{"formula": "Cd2Zn3S4Se", "sg": "Imm2", "case": "(100) surface, 5.9 Å film", "xc": "HISS", "calculated band gap [eV]": 3.2}
{"formula": "PbC₂N₂S₂", "sg": "C2/c, No. 15", "case": "neutral N on the S site (N_{S}), 28-atom cell, μi = μi(pure element)", "xc": "PBEsol", "formation enthalpy [eV]": 1.9}
{"formula": "PuAl₄", "sg": "Imma, No. 74", "case": "(1 0 0) surface, 4.4 Å thick", "xc": "r²SCAN+SOC", "remark": "not the ground state; doubtful: it includes the strain energy of another functional's geometry", "specific surface energy [J/m²]": 1.3}
{"formula": "BaY₃Ru", "sg": "Pmma, No. 51", "case": "(0 0 1) surface, 19.9 Å thick", "xc": "HSE06", "calculated band gap [eV]": 0.0}